Within optB88-vdW, CdMg2HgS3Se (Amm2) (remark: doubtful: it includes the strain energy of another functional's geometry) is found to have an energy of mixing from CdHg3S3Se and CdMg3S3Se in the Amm2 structure of 2.679 meV/atom.